{"compound": "Ta2MoOs", "space_group": "Fm-3m", "method": "r2SCAN", "lattice parameter along the a axis [angstrom]": 6.384, "crystal density [g/cm³]": 16.55, "average nearest-neighbour interatomic distance [angstrom]": 2.764, "minimum distance from Os to its nearest neighbors [angstrom]": 2.764, "longest Os–neighbour distance in the first coordination sphere [angstrom]": 2.764}
{"compound": "Co3 Fe3 Ni1", "space_group": "I4mm, no. 107", "system": "+1.2% equibiaxial strain in (110)", "method": "r2SCAN", "lattice parameter along the a axis [angstrom]": 2.473, "unit-cell edge length c [angstrom]": 25.81, "crystal density [g/cm³]": 8.486, "average nearest-neighbour interatomic distance [angstrom]": 2.463, "minimum distance from Fe to its nearest neighbors [angstrom]": 2.473, "longest Fe–neighbour distance in the first coordination sphere [angstrom]": 2.662}
{"compound": "zircon-type ScVO₄", "system": "-1.2% uniaxial deformation along [001]", "lab value": "unstrained ScVO4 (I41/amd): density 3600 kg/m³, or 3.6 g/cm³; unstrained ScVO4 (zircon, I41/amd): a = 6.775, c = 6.136 Å", "method": "HSE06", "lattice parameter along the a axis [angstrom]": 6.813, "unit-cell edge length c [angstrom]": 6.035, "crystal density [g/cm³]": 3.791, "average nearest-neighbour interatomic distance [angstrom]": 1.767, "minimum distance from Sc to its nearest neighbors [angstrom]": 2.146, "longest Sc–neighbour distance in the first coordination sphere [angstrom]": 2.339}
{"compound": "Zr4TaN4", "space_group": "I4/m", "system": "+1% biaxial strain in the (001) plane", "method": "r2SCAN", "lattice parameter along the a axis [angstrom]": 7.161, "unit-cell edge length c [angstrom]": 4.618, "crystal density [g/cm³]": 8.441, "average nearest-neighbour interatomic distance [angstrom]": 2.237, "minimum distance from Ta to its nearest neighbors [angstrom]": 2.228, "longest Ta–neighbour distance in the first coordination sphere [angstrom]": 2.228}